Computed values

N on O's site in amorphous InGaZnO4, at an O site originally bonded to Ga at 1.83 Å, Zn at 1.93 Å, Zn at 1.96 Å, Fermi level at the conduction band minimum, against ½N2 and ½O2 / HSE (remark: a learned potential made the glass; not checked against measurements, and a related check on crystals missed; a single hole may be bound too weakly; one site in one model) / ΔE_f (charge 0): 4.35 eV
CH3CH2CH2CH2 adsorbed on Ru(10-11) / optB88-vdW//rev-vdW-DF2 (remark: the same calculation in rev-vdW-DF2 missed its lab check) / energy of formation from CH4(g) and H2(g): 1.65 eV
amorphous indium gallium oxide (In:Ga = 1:2 in atomic ratio) with interstitial fluorine, site where it relaxes to a fluoride ion in the -1 charge state, F coordinated to Ga (1.92 Å) and In (2.14 Å), Fermi level at the CBM, relative to ½F2 / DD-PBE0 (remark: a learned potential made the glass; not checked against measurements; one site in one model) / ΔE_f (charge -1): -3.91 eV
SiClN(C(CH3)(NCH3))(CH3) adsorbed on Si-terminated IrSi(011) (axes b < a < c) / rev-vdW-DF2 (remark: this method missed its lab check) / formation energy against CH4(g), NH3(g), SiH4(g), HCl(g) and H2(g): 0.05 eV
SiH2Cl adsorbed on Sc/Si-terminated ScSi(010) (axes c < a < b) / r²SCAN+rVV10//rev-vdW-DF2 (remark: the same calculation in rev-vdW-DF2 missed its lab check; some starts fell apart, so it may be short-lived) / energy of formation from SiH4(g), HCl(g) and H2(g): -2.19 eV
BF2 adsorbed on Rh(211) / r²SCAN+rVV10//rev-vdW-DF2 (remark: the same calculation in rev-vdW-DF2 missed its lab check; the slab's lower magnetic state isn't used) / energy of formation from HF(g), BH3(g) and H2(g): -4.02 eV
SiH2CH3 adsorbed on the (111) facet of CoSi2 with Si as the terminating layer / r²SCAN+rVV10//rev-vdW-DF2 (remark: the same calculation in rev-vdW-DF2 missed its lab check) / energy of formation from CH4(g), SiH4(g) and H2(g): -0.75 eV
CH3C(CH2)CH2* on Mo(110) / optB88-vdW//rev-vdW-DF2 (remark: the same calculation in rev-vdW-DF2 missed its lab check) / energy of formation from CH4(g) and H2(g): 1.63 eV
interstitial H near the a-HfO2/a-In3GaZn2O8 interface, on the a-In3GaZn2O8 side, 3.6 Å from interface 2, bonds: 1 O at charge +1, 1 Ga and 1 In at charge -1, Fermi level at the valence band maximum of a-In3GaZn2O8, chemical potential from H2 molecules / HISS (remark: one site in one model; its depth differs with its charge; not checked against measurements) / ΔE_f, charge state -1: 4.47 eV
surface-bound MoBr on silicon-terminated tetragonal MoSi2(112) / RPBE//rev-vdW-DF2 (remark: the same calculation in rev-vdW-DF2 missed its lab check) / formation energy E_f with respect to solid molybdenum and gaseous HBr and H2: -1.50 eV
interstitial H near the interface of HfO2 on Si(001), 0.3 Å into the Si from interface 1, the upper (001) face of Si against HfO2, bonded to 1 O at charge +1, bonded to 2 Hf at charge -1, Fermi level at the VBM of Si, against H2 molecules / HISS (remark: one site in one model; a lower state of another sort isn't counted; not checked against measurements) / ΔE_f, charge state 0: 2.02 eV
Al(CH3CH(CH2)CH3)2Cp adsorbed on Al-terminated γ-TiAl(110) / optB88-vdW//rev-vdW-DF2 (remark: the same calculation in rev-vdW-DF2 missed its lab check; some starts fell apart, so it may be short-lived) / formation energy relative to gas-phase Al(CH3CH(CH2)CH3)2Cp: -0.96 eV / formation energy E_f with respect to solid aluminum and gaseous CH4 and H2: 9.70 eV
F dopant at the O site of amorphous Ga-Zn-O with cation ratio Ga:Zn = 1:1, O site originally coordinated by two Ga (1.83, 1.84 Å) and one Zn (1.98 Å), Fermi level at the CBM, referenced to ½F2 and ½O2 / HSE (remark: a learned potential made the glass; not checked against measurements; one site in one model) / ΔE_f (charge +1): 0.59 eV / ΔE_f (charge -1): 0.79 eV
BF adsorbed on Ir(111) / optB88-vdW//rev-vdW-DF2 (remark: the same calculation in rev-vdW-DF2 missed its lab check) / energy of formation from BH3(g), HF(g) and H2(g): -3.28 eV
near-interface oxygen vacancy in a-HfO2/a-InGa3Zn2O8, site with 2 Ga and 1 Hf neighbors in amorphous InGa3Zn2O8, 1.4 Å away from interface 1, electron chemical potential at the a-InGa3Zn2O8 VBM, with respect to O2 molecules / HSE (remark: one site in one model; includes a wider rearrangement of the stack; not converged with the cell's size; a lower structure may be missing; not checked against measurements) / ΔE_f, charge state +2: -3.77 eV
SiOCH(CH2N(CH3)2)(CH3) adsorbed on Ni-terminated δ-Ni2Si(100) (axes b < a < c) / r²SCAN+rVV10//rev-vdW-DF2 (remark: the same calculation in rev-vdW-DF2 missed its lab check) / formation energy against CH4(g), NH3(g), H2O(g), SiH4(g) and H2(g): 1.95 eV
Al/Ir-terminated IrAl(110) with adsorbed Al(C2H5) / r²SCAN+rVV10//rev-vdW-DF2 (remark: the same calculation in rev-vdW-DF2 missed its lab check) / formation energy E_f with respect to solid aluminum and gaseous CH4 and H2: -0.59 eV
interstitial O near the a-HfO2/a-InGaZn4O7 interface, 4.3 Å into the amorphous HfO2 from interface 1, bonded to 2 Hf + 1 O at charge +2, bonded to 3 Hf at charge -2, Fermi level at the VBM of amorphous InGaZn4O7, against O2 molecules / HSE (remark: one site in one model; not checked against measurements) / ΔE_f, charge state 0: 0.17 eV
adsorbed H atom on Pt(111) / RPBE//rev-vdW-DF2 (remark: the same calculation in rev-vdW-DF2 missed its lab check) / ΔE_f (vs. H2(g)): -0.30 eV
Al/Rh-terminated RhAl(110) with adsorbed AlHI / RPBE//rev-vdW-DF2 (remark: the same calculation in rev-vdW-DF2 missed its lab check; a bond is so stretched that an adsorbate may be little more than its pieces) / ΔE_form with Al(s) and HI(g) as reference states: -2.53 eV
CCCHCO* on Cu(111) / RPBE//rev-vdW-DF2 (remark: the same calculation in rev-vdW-DF2 missed its lab check) / energy of formation from CH4(g), H2O(g) and H2(g): 9.09 eV
Ru(cyclo[CH2CHCHCHCHCH]) adsorbed on Al-terminated RuAl(100) / r²SCAN+rVV10//rev-vdW-DF2 (remark: the same calculation in rev-vdW-DF2 missed its lab check) / formation energy E_f with respect to solid ruthenium and gaseous CH4 and H2: 6.81 eV
interstitial H in amorphous In-Ga-Zn oxide (In:Ga:Zn = 1:1:2), mean over sites, Fermi level at the conduction band minimum, against ½H2 / HSE (remark: a learned potential made the glass; not checked against measurements; some of its traps are shallow in r2SCAN, and may ionise in a larger cell) / ΔE_f (charge -1): 0.56 eV
substitutional N at the O site in a-InGaZnO with In:Ga:Zn = 1:4:1, O site originally coordinated by two Zn (1.96, 1.98 Å), Ga (2.02 Å) and In (2.17 Å), E_F at the CBM, referenced to ½N2 and ½O2 / HSE06 (relaxed in HSE06) (remark: a learned potential made the glass; not checked against measurements, and a related check on crystals missed; one site in one model; includes a lasting rearrangement of the glass) / ΔE_f (charge +1): 5.52 eV